DFT results

Formula	Symmetry	System	Functional	Remark	Result
hexagonal tantalum diboride	-	substitutional zirconium on the tantalum site, (0001)-oriented, in-plane biaxial strain of +0.75%, 1 of 8 sites doped	DFT-PBE	-	DOS near E_F (about ±0.4 eV) 0.313 states/eV per atom
GaNbSi2 (gallium niobium silicide)	P2_1, #4	-	DFT-PBEsol	-	DOS near E_F (about ±0.2 eV) 0.330 states/eV per atom
(010)-oriented GaB2N2As surface	Cm, #8	4.5 Å thick layer	DFT (LDA)	-	γ_surf 0.99 J/m^2
Al3N2P	P3m1, #156	-	DFT-r2SCAN	doubtful: it includes the strain energy of another functional's geometry	formation enthalpy -1.02 eV/atom
(0001)-oriented quartz-type germania surface	-	7.7 Å thick layer	DFT (LDA)	-	ionization potential (IP) 8.37 eV
TiS2 (titanium(IV) sulfide)	-	sheet	DFT-r2SCAN	-	calculated energy band gap 1.03 eV
Ti12AlIn3N4	Im-3m	-	optB88-vdW	-	DOS near E_F (about ±0.4 eV) 1.034 states/eV per atom
Cd5HgS3Te3	Pm	neutral Te vacancy (site 2 of 3), 24-atom cell	DFT-PBE	-	mean radial shift ⟨Δr⟩ of the defect's first neighbours (negative if inward) -0.145 Å; max. displacement of host atoms 0.805 Å